Calculated properties

C2Cl4S2 (space group P21/c, #14), at a pressure of 1.5 GPa by HSE06+D3(BJ) → lowest optical phonon at the zone centre (negative if imaginary) 35.18 cm⁻¹
RbSiH3 (space group P21/m, #11) by DFT-LDA → electron effective mass 1.04 m_e
TiNbP2 (space group R3m) by MACE-MPA-0 (machine-learned potential) (remark: without LO-TO splitting) → highest zone-center phonon 340 cm-1
Cu4Ni (space group C2/m, #12) by HSE06 hybrid DFT → computed band gap 0.0 eV [measured: Cu0.8Ni0.2 (alloy): band gap 0 eV (metallic, no gap)]